panichiite ((NH4)2SnCl6): calculated and measured properties

C11
- calculated, r2SCAN+rVV10: 23.6 GPa
- measured: 21.7 GPa (cubic, single crystal, 292 K)

C44
- calculated, r2SCAN+rVV10: 8.6 GPa
- measured: 10.6 GPa (cubic, single crystal, 292 K)

C12
- calculated, r2SCAN+rVV10: 13.8 GPa
- measured: 9.5 GPa (cubic, single crystal, 292 K)